First-principles data

cleavage of bromine from surface-bound MoOBr, with MoO and Br both staying adsorbed, on Mo3Si(110) terminated by silicon was studied in harmonic transition-state theory on RPBE//rev-vdW-DF2, where its log10 of the forward rate coefficient in s⁻¹ at 200 °C equals 5.4, its log10 of the forward rate coefficient in s⁻¹ at 300 °C equals 6.6, its log10 of the forward rate coefficient in s⁻¹ at 400 °C equals 7.5 and its log10 of the backward rate constant in site⁻¹ s⁻¹ at 300 °C and unit coverages equals 11.5. Within ωB97M-V//ωB97X-D3(BJ), the gas-phase reaction HfCp2Cl2 + SiH(OSiH3)3 → Hf(Si(OSiH3)3)CpCl2 + CpH (second reactant: a molecular model of a hydride; surface modeled: silica) (remark: not checked against measurements) is found to have a heat of reaction ΔH at 298 K of 180.6 kJ mol⁻¹, a Gibbs free energy change for the reaction at 100 °C and 1 bar of 174.9 kJ mol⁻¹, a Gibbs free energy change for the reaction at 200 °C and 1 bar of 174.6 kJ mol⁻¹, a Gibbs free energy change for the reaction at 300 °C and 1 bar of 174.5 kJ mol⁻¹ and a Gibbs free energy change for the reaction at 400 °C and 1 bar of 174.6 kJ mol⁻¹. Migration of the Cr interstitial in monoclinic HfZrO4 (hafnium zirconate) (Pc, no. 7) (an ordered alloy, path: the lowest for long-range travel along one line, charge 0) was studied in r²SCAN (remark: a change of spin could lower the barrier; not checked against measurements), where its migration barrier Em equals 2.49 eV. Within a collision-limit estimate on PBE0-D3(BJ), the gas-phase reaction Ni(CO)3(NH3) → Ni(CO)3 + NH3 (remark: not checked against measurements) is found to have an upper limit of log10 k∞ (k∞ in s⁻¹) at 200 °C of 10.6, an upper limit of log10 k∞ (k∞ in s⁻¹) at 300 °C of 11.7 and an upper limit of log10 k∞ (k∞ in s⁻¹) at 400 °C of 12.5. Within ωB97M-V/SMD//B3LYP-D4, the second intermediate in the aqueous cleavage of the Si-Si bond of Si(SiH3)2(OH)-SiH3 (a cluster model of silicon) by two HF (3 further explicit waters, etchant at 1 mol/L, its parts already together, associative path; at this point: with the bond broken and a new group on the center) is found to have an IAO atomic charge at the Si centre of 1.09 e, an intrinsic atomic orbital (IAO) charge of the departing silicon of -0.20 e and a Si-F Wiberg bond order (new bond) of 0.59. Rh_3 on clean β-Mo2N(001) (lowest-energy structure found, unreacted with the surface) was studied in PBEsol (remark: the same calculation in r2SCAN+rVV10 missed its lab check; rests on an intact structure that is metastable against reacting with the surface), where its energy gain per atom on clustering of isolated adatoms (positive if clustering is favourable) equals -0.08 eV, its energy required to detach a single atom from the cluster onto the bare surface as an isolated adatom equals 0.38 eV, its E_f/atom, referenced to the bulk metal equals 0.74 eV and its E_bind per atom, free-atom reference (positive = stable) equals 5.93 eV. Within r²SCAN+rVV10, the reaction Si-CH3 + HF → Si-F + CH4 of one molecule with one Si-CH3 bond in hydrogenated a-SiC containing 42 atom % H (Si40C44H60 supercell) (at one 1.88 Å bond picked for a low transition state, with the attacked Si bonded to 2 C and 2 Si, and the leaving C to 3 H and 1 Si at angles of 108°, 109° and 114° to the bond, with the molecule beside it, before it reacts) (remark: the glass is a bond-switching model) is found to have a q_Bader(attacked Si) of 1.63 e, a Bader effective charge of the departing C atom of -0.65 e, a Bader effective charge of the F atom originating from the molecule of -0.78 e and an AIM charge on the hydrogen atom being transferred of 0.71 e. Pd_Sn in rutile tin(IV) oxide (P4_2/mnm, no. 136) was studied in HSE06 (remark: less sure for a partly filled d or f shell; the host's gap may be too narrow), where its trap level Et − Ev (+1/0) equals 0.21 eV and its trap depth Ec − Et (+1/0) equals 2.65 eV. The reaction O-[C3H9Si]* + Mo(NMe2)4 → O-Mo(NMe2)3* + [C3H9Si]NMe2 (Mo(NMe2)4 = tetrakis(dimethylamido)molybdenum) at a full inhibitor layer of (dimethylamino)trimethylsilane (bound by SiMe3(NMe2) + H* → SiC3H9* + C2H7N; 2.8 per nm²), less one molecule per cell, on amorphous SiO2 with 4.1 OH per 100 Å² of surface (lateral cell area: 1.45 nm²) was studied in optB88-vdW//r²SCAN+rVV10 (remark: not checked against measurements; one patch of a glass that a learned potential made; the separated products may be too high; the slab has a lower form), where its ΔE, separated reactants → separated products equals 0.31 eV. Within ωB97M-V//ωB97X-D3(BJ), gaseous TaO2H (name: hydridodioxotantalum) is found to have a cation relaxation energy (E_rearranged − E_neutral geometry) of -2.90 eV and an anion energy change on optimisation from the neutral molecule's geometry of -0.13 eV. oxygen vacancy near the a-HfO2/a-InGa3Zn2O8 interface (2.6 Å into the amorphous InGa3Zn2O8 from interface 2, total charge 0, reaction: the O vacancy + H2 → 2 H on its cations) was studied in RPBE (remark: one path at one site in one model; the H2 is bound to the site; not checked against measurements), where its initial-state energy, EIS, with the lone neutral site and H2 in the gas phase as the energy zero equals 1.55 eV, its energy at the top of the minimum-energy path relative to the unreacted neutral site and isolated H2 equals 1.99 eV and its final-state energy, EFS, with the bare neutral site and H2 in the gas phase as the energy zero equals 0.99 eV. A Ga atom (with a share of the trapped electrons; neighbours O at 1.88, 1.92 and 2.00 Å; nearest metal Ga at 2.41 Å; 2.68 Å from the defect) at interstitial H (charge -1; as a hydroxyl; nearest metals Ga at 2.4 Å, Ga at 2.5 Å, Zn at 2.5 Å, Ga at 2.7 Å and Ga at 2.9 Å) in gallium zinc oxide (amorphous, 1 Ga per 1 Zn) was studied in LAK ΔSCF on r²SCAN geometries (remark: not checked against measurements; a learned potential made the glass; metals trap two of the electrons, and in HSE06 such forms are almost never as stable as charge +1; includes a lasting rearrangement of the glass; without the cell's charged background, about 0.2 eV higher per unit of positive charge), where its XPS chemical shift ΔEb of the Ga 2p level relative to its mean in the defect-free film equals -0.28 eV. AlCl3 on unpassivated In0.5Ga0.5As(110) (adsorbed without dissociation, 0.69/nm²) was studied in rev-vdW-DF2//r²SCAN+rVV10 (remark: the same calculation in r2SCAN+rVV10 missed its lab check; the alloy is an ordered stand-in), where its adsorption energy E_ads, with ½ E(Al2Cl6) as the adsorbate reference equals -1.28 eV. amorphous In2O3 with one added water molecule (intact or forming two hydroxyl groups) (at a site beside a void where it rests at charge 0 as two hydroxyls, with O bonded to In at 2.14 Å, In at 2.20 Å, and O bonded to In at 2.15 Å, In at 2.22 Å, In at 2.23 Å, Fermi level at the conduction band minimum, against water vapour) was studied in HISS (remark: a learned potential made the glass; not checked against measurements, and a related check on crystals missed; without dispersion; one site in one model), where its formation energy at charge 0 equals -1.40 eV. Tl interstitial in a-SiO2 (average of the lowest-energy sites of the cells) was studied in r²SCAN (remark: not checked against measurements; a learned potential made the glass), where its trap level Et − Ev (+1/0) equals 5.09 eV. Within harmonic transition-state theory on optB88-vdW//rev-vdW-DF2, the reaction CHNH* → CH* + NH* on Al/Sc-terminated Al3Sc(111) (remark: the same calculation in rev-vdW-DF2 missed its lab check on barriers) is found to have a log10 of the forward rate coefficient in s⁻¹ at 200 °C of 6.6, a log10 of the forward rate coefficient in s⁻¹ at 300 °C of 7.8, a log10 of the forward rate coefficient in s⁻¹ at 400 °C of 8.6 and a log10 of the backward rate constant in site⁻¹ s⁻¹ at 300 °C and unit coverages of -1.0. an unsupported 6-cation-layer HfO2 (001) slab cleaved from the tetragonal P42/nmc phase (Miller indices referred to a 3.6 × 3.6 × 5.2 Å cell, 4 H2O adsorbed per 25 Å² surface cell on each side) was studied in r²SCAN+rVV10 (remark: not checked against measurements; the film left that phase as it relaxed, and what it became depends on the search), where its excess stress per surface in the direction of the 5.04 Å cell edge (positive values tensile) equals -1.53 N/m, its excess stress per surface transverse to the 5.04 Å cell edge (positive values tensile) equals 0.61 N/m and its magnitude of the excess shear force per unit length per face along the 5.04 Å cell edge equals 0.26 N/m. anatase TiO2 with 2 Sn for Ti in 8 formula units (one quasi-random cell, stress-free, space group C2/m) was studied in HSE06 on r²SCAN+rVV10 geometries (remark: not checked against measurements), where its theoretical band gap equals 3.83 eV. the gas-phase reaction Mo(iPrCp)2H2 + NH3 → Mo(iPrCp)H2(NH2) + iPrCpH was studied in CCSD(T)//PBE0-D3(BJ) (remark: not checked against measurements), where its heat of reaction at 298 K (ΔH, negative if exothermic) equals 233.5 kJ mol⁻¹. Within optB86b-vdW on r²SCAN geometries, vacancy-mediated migration of Co in tetragonal Nb4N3 (I4/mmm, no. 139) (Nb-site species + V_Nb pair, chemical-potential range cut off by elemental precipitation or spontaneous vacancies, stability against other compounds not imposed) (remark: the same calculation in r2SCAN missed its lab check; a lower path may be missing; diffusion in real samples may be far faster) is found to have an activation energy for diffusion including vacancy formation in the niobium-rich limit of 4.88 eV and an activation energy for diffusion including vacancy formation in the nitrogen-rich limit of 2.86 eV. gas-phase ligand exchange between TaI5 and SiH2Cl2 to form TaHI4 and SiHCl2I was studied in PBE0-D3(BJ)//ωB97X-D3(BJ) (remark: not checked against measurements), where its heat of reaction ΔH at 298 K equals 20.5 kJ mol⁻¹. Within PBE0-D3(BJ)/SMD//B3LYP-D4 with no outer waters, the aqueous conversion of [TiO(H2PO4)2(H2O)3] (distorted octahedral, singlet, ligand bound by 2 phosphoryl O, protonated at phosphoryl O ×4) to [Ti(HPO4)(H2PO4)(OH)(H2O)2] (octahedral, singlet, ligand bound by 3 phosphoryl O, protonated at phosphoryl O ×3) (balanced by liquid water; ligand, in any protonation state: phosphate) (remark: not checked against measurements) is found to have a standard Gibbs energy change at 25 °C of 13.3 kJ mol⁻¹. The reaction [C6H6N]* + MoCl5 → Cl* + [C6H6N]MoCl4 at a full inhibitor layer of aniline (bound by aniline + OH* → C6H6N* + H2O; 4.2 per nm²), less one molecule per cell, on Cu2O(100) with 5.6 bridging OH per nm² (a model of copper's native oxide) (1.43 nm² cell, gas at 10 Pa) was studied in transition-state theory on optB88-vdW//r²SCAN+rVV10 (remark: not checked against measurements; a structure isn't fully relaxed; from a constrained structure, not a true saddle; the adsorbed precursor is ionized, so this holds only at about one per cell; with estimated vibrations), where its log₁₀ of the net reaction rate per surface site (s⁻¹) at 250 °C, side reactions ignored equals -3.3, its log₁₀ of the net reaction rate per surface site (s⁻¹) at 400 °C, side reactions ignored equals -0.2 and its log₁₀ of the net reaction rate per surface site (s⁻¹) at 550 °C, side reactions ignored equals 0.1. Within PBEsol on HSE06 geometries, a nearest-neighbor C_i–N_i pair in 4H-carborundum (4H polytype, charge 0, spin 1/2, about C1 symmetry, nucleus: Si with 4 C at 1.84 to 1.89 Å, 2.75 Å from the atom with the most spin) (remark: this charge is never the stable one) is found to have a spin-up minus spin-down electron count in the atom's Voronoi cell of 0.041 electrons.